Calculated properties

Calculations on CsGdS2 (P6_3/mmc, No. 194) with r2SCAN yield a formation energy per atom of -2.11 eV/atom.
With SCAN, we obtain for Sc3CoPt2 (P4/mmm) (+1.5% biaxial strain in the (001) plane, other dimensions held) (remark: doubtful) an electron spin polarization in an energy window around EF of 28.06 % and a maximum site-projected spin moment of 1.450 μ_B.